First-principles data

PtAl<sub>2</sub> (Fm-3m, No. 225), S<sub>i</sub> migration, at the highest saddle point of the 3D migration path, S with 1 Pt and 6 Al neighbors and host Pt off-site, while at the energy minimum S displaces one Pt and sits on its site by r2SCAN => Bader charge of S -1.36 e, Bader volume of S 22.5 Å³
alpha-quartz SiO<sub>2</sub> (P3<sub>2</sub>21, No. 154), F<sub>O</sub>-Mg<sub>Si</sub> pair, spin magnetic moments of 1 and 0 μB in charge states 0 and -1, respectively by HSE06 (remark: other motions may carry the capture; the carrier changes its orbital on the way; such barriers missed their lab check, and real ones can be far lower) => Marcus capture barrier (hole capture at charge -1) 0.09 eV
uncovered (111) face of CoSi<sub>2</sub> with a terminal silicon–cobalt–silicon trilayer, Cl atom (in Cl2OW; bonded to W, and to Si and Co of the surface) of reacted WOCl4 (split into Cl2OW (on Co and Si), Cl (on Si) and Cl (on Co and Si)), adsorbate coverage of 0.91 per nm² by PBEsol ΔSCF on r²SCAN+rVV10 geometries (remark: not checked against measurements; other products may be lower) => core-level Cl 2p3/2 binding-energy shift (relative to Cl bonded to W in gaseous WOCl4, after adding the adsorbate-free surface's work function) -1.60 eV
a-HfO<sub>2</sub>/a-SiO<sub>2</sub> capacitor with TiN(001) top and bottom electrodes and an extra 1.7 O atoms per nm², Ti atom (bonded to 1 O at 2.02 Å and 4 N at 2.04 to 2.17 Å; 2.2 Å from the defect's centre; in the electrode's outer plane against the amorphous HfO2) at an N vacancy (in the electrode's outer plane against the amorphous HfO2) in a stack by PBEsol ΔSCF on r²SCAN geometries (remark: atoms' shifts narrowly missed their lab check; one small model of the interface; the stack has a lower, rebuilt form) => core-level Ti 2p3/2 binding energy (from the Fermi level, calibrated to one measured line) 455.50 eV, core-level Ti 2p binding-energy shift (relative to the mean line inside the electrode without the defect) -0.07 eV, initial-state part of the Ti 2p shift (relative to the mean line inside the electrode without the defect) -0.01 eV, final-state (screening) part of the Ti 2p shift (relative to the mean line inside the electrode without the defect) -0.06 eV
Ge(111) with every top Ge atom bearing a single H, etch step (*Ge)3GeBr + Br(g) → (*Ge)2GeBr2 + *Ge• (Br• breaking the Ge-Ge back bond), A = 1.25 nm² per surface cell by r²SCAN+rVV10 (remark: its electronic state is in doubt) => length of the new Ge-Br bond in the product 2.41 Å
TiSi<sub>2</sub>(111) surface reaction SiH<sub>3</sub>N(CH<sub>3</sub>)<sub>2</sub>* → SiH<sub>2</sub>N(CH<sub>3</sub>)<sub>2</sub>* + H* (C54 structure, Si-terminated slab, 5.9 at./nm² of preadsorbed I), lateral cell area: 1.36 nm² by harmonic transition-state theory on RPBE//rev-vdW-DF2 (remark: an adsorbed state may be short-lived; the layer has a lower arrangement that the search missed; the saddle has no imaginary mode on a rigid slab; the surface itself rearranges; may be too fast, as any rise to the separated fragments isn't counted; the reactant is unbound in this method, so this means little) => log10 of the forward rate constant in s⁻¹ (200 °C) -10.1, log10 of the forward rate constant in s⁻¹ (300 °C) -6.7, log10 of the forward rate constant in s⁻¹ (400 °C) -4.3
Hf at the Mo(110)/β-Si<sub>3</sub>N<sub>4</sub>(0001) coincidence interface, most compressed Mo site substituted (one solute per 1.05 nm²), 15:2 commensurate cells, misorientation 19.5°, Si<sub>3</sub>N<sub>4</sub> strains 3.6% and 1.5% by r2SCAN (remark: not checked against measurements; an idealized interface, with no sites tried inside the Si3N4) => segregation energy from a substitutional site in bulk Mo (negative if bound) -0.89 eV
the aqueous cleavage of the Si-O bond of Si(OSiH3)3-OH (a cluster model of SiO2) by water (helped by HF), 3 further explicit waters, etchant at 1 mol/L, associative path by ωB97M-V/SMD//B3LYP-D4 (remark: this method missed its lab check) => Gibbs energy of the reactant complex relative to the separated reactants (25 °C) 23.5 kJ/mol, Gibbs energy of the first transition state relative to the separated reactants (Si-O forms and 3 H transfers, 25 °C) 84.0 kJ/mol, Gibbs energy of the intermediate relative to the separated reactants (adduct, 25 °C) 61.3 kJ/mol, Gibbs energy of the second transition state relative to the separated reactants (Si-O breaks, 25 °C) 64.4 kJ/mol, Gibbs energy of the product complex relative to the separated reactants (25 °C) 28.4 kJ/mol